Computed values

Crystal	Symmetry	System	Method	Result
Ni₂NbO₅	No. 2	-	hybrid DFT (HSE06)	computed least direct gap 2.32 eV; density 5.73 g/cm³
Bi₂WTe₅	No. 2	-	r2SCAN+rVV10	density 8.10 g/cm³; energy above competing phases 52 meV/atom; cohesive energy 3.41 eV/atom; states at Fermi level 0.09 per eV per atom
MnGaSi	No. 43	-	DFT (r2SCAN)	density 6.58 g/cm³; cohesive energy 3.66 eV/atom
Li₂YMn₂Zr₂N₆H	No. 8	-	DFT (r2SCAN)	density 5.01 g/cm³; energy above competing phases 115 meV/atom; cohesive energy 5.16 eV/atom
FeCoIr₂	No. 119	-	DFT (r2SCAN)	formation energy -0.02 eV per atom
Y₃Co₁₃Al₂	No. 65	-	DFT (r2SCAN)	bulk modulus 136 GPa
Li6Mn2O5F3	Cc	-	r2SCAN+U	shear modulus 73 GPa; Young's modulus 175 GPa
Ba₃V₄Ag₃	No. 51	-	DFT (r2SCAN)	magnetic moment 0.00 μB per atom
Cs2ErGaBr6	P21/c	-	DFT (r2SCAN)	density 4.30 g/cm³; energy above competing phases 47 meV/atom
ZrCoPd2	Pm	-	DFT (r2SCAN)	volume 15.4 Å³ per atom
Ti₂Si₂O₇	No. 14	-	r2SCAN+U	largest atomic moment 0.72 μB; magnetisation 0.00 T; lead of parallel spins over the best other order -2 meV per magnetic atom
Os₂HfSi	No. 225	-	r2SCAN+rVV10	magnetic moment 0.00 μB per atom
Sn₂Sb₃	No. 166	-	r2SCAN+rVV10	magnetic moment 0.00 μB per atom
Sr₃As₄O₁₂Cl₂	No. 148	-	r2SCAN+rVV10	volume 14.7 Å³ per atom
Sc₃InSe₆	No. 33	-	r2SCAN+rVV10	volume 25.2 Å³ per atom
Sr₇Sn(BO₃)₆	No. 148	(32̄1̄2)-oriented surface	DFT (r2SCAN)	ionization energy 5.60 eV